Computed values

In3Ga2As3Sb2 [Imm2, No. 44] by r²SCAN+D3(BJ)+SOC (remark: doubtful: it includes the strain energy of another functional's geometry) → ΔH_f -0.27 eV per atom